DFT results

* IrCl2* → IrCl* + Cl* on Al/Ir-terminated IrAl(110): harmonic transition-state theory on optB88-vdW//rev-vdW-DF2 (remark: the same calculation in rev-vdW-DF2 missed its lab check on barriers; only an estimate, as no saddle converged) log10 of the forward rate constant in s⁻¹ at 200 °C 10.1, log10 of the forward rate constant in s⁻¹ at 300 °C 10.7, log10 of the forward rate constant in s⁻¹ at 400 °C 11.0, log10 of the backward rate constant in site⁻¹ s⁻¹ at 300 °C and unit coverages 9.2
* cyclo[C(CHCH)CHCHCHCH]_ad + O_ad → cyclo[C(CCH)CHCHCHCH]_ad + OH_ad on the (110) surface of Mo: harmonic transition-state theory on RPBE//rev-vdW-DF2 log10 of the forward reaction rate per site in s⁻¹ at unit coverages and 200 °C -5.7, log10 of the forward reaction rate per site in s⁻¹ at unit coverages and 300 °C -2.4, log10 of the forward reaction rate per site in s⁻¹ at unit coverages and 400 °C 0.0, log10 of the backward rate constant in site⁻¹ s⁻¹ at 300 °C and unit coverages 3.9